Sc5As4S (Immm) | DFT-PBEsol | density of states within about 0.4 eV of the Fermi level: 0.226 states/eV per atom
GaCuHf2 (Fm-3m) | r²SCAN+SOC | density of states within about 0.4 eV of the Fermi level: 0.450 states/eV per atom